Calculated properties

Pd₂P in P31m, No. 157 | HSE06 | D(E) averaged from about 0.4 eV below to about 0.4 eV above EF 0.401 states/eV per atom
Pb₄GeTe₅ in I4, No. 79 | rev-vdW-DF2 | calculated band gap 0.9 eV
Al₃GaIn₃N₇ in Cm, No. 8, C substituting for N (C(N)) (site 7 of 7), 1 in 21 | r²SCAN+D3(BJ) | calculated width of the largest electronic gap close to EF 0.516 eV | calculated HOMO-LUMO energy gap ΔEHL 0.516 eV
Ga₃InTe₂Se₂ in P3m1, No. 156 | r²SCAN+D3(BJ) | unit cell dimension a 3.981 angstrom | lattice parameter c 33.43 angstrom
Sn₂CaS₅ in Pmmn, No. 59, neutral Ca vacancy (V(Ca)), 32-atom cell, from the pure elements | r²SCAN+rVV10 (remark: doubtful: it includes the strain energy of another functional's geometry) | formation enthalpy 7.1 eV
ordered Rb₀.₂Na₀.₈I in C2/m, No. 12, neutral I-on-Na antisite defect (I(Na)) (site 1 of 2), 30-atom cell | HSE06 (remark: doubtful) | calculated width of the largest electronic gap close to EF 2.315 eV
In₃Pt₂Sr (110) in Cmcm, No. 63, 6.7 Å film | HSE06 (remark: doubtful: it includes the strain energy of another functional's geometry) | surface energy σ 0.7 J m-2
Ti3Ir2NiGa3 in P-62m, (10-10) surface, 6.1 Å film | r²SCAN | work function Φ 4.4 eV
Ga5As4Sb in I-4, (100) surface, 18.2 Å film | vdW-DF2 | electron affinity χ 4.0 eV
Al₃Rh₂Ru in P4/mmm, No. 123 | HSE06 | D(E) averaged from about 0.4 eV below to about 0.4 eV above EF 0.188 states/eV per atom
GaNi₄Pt₄ (110) in I4/mmm, No. 139, 11.1 Å film | r²SCAN | magnetic moment 0.4 μ_B/atom
La₃NTeSe (110) in P2₁/m, No. 11, 7.6 Å film | HSE06 (remark: doubtful: it includes the strain energy of another functional's geometry) | surface energy σ 0.6 J m-2
AuPd₄La₂Sb₃ in C222, No. 21, Cd substituting for Sb (Cd(Sb)) (4-fold site), 1 in 9 | MS0 | D(E) averaged from about 0.4 eV below to about 0.4 eV above EF 0.485 states/eV per atom
Ni₂PtFe₄Mn in Cm, No. 8 | optPBE-vdW (remark: doubtful: it includes the strain energy of another functional's geometry) | ΔHf 0.0 eV per atom
V2Co in I4/mcm | HSE06 | ΔHf 0.1 eV per atom
Zr₄Hf₂CN₅ in Pmmm, No. 47, neutral Zr vacancy (V(Zr)) (site 1 of 3), 48-atom cell, from the pure elements | LDA (remark: doubtful: it includes the strain energy of another functional's geometry) | formation enthalpy 5.1 eV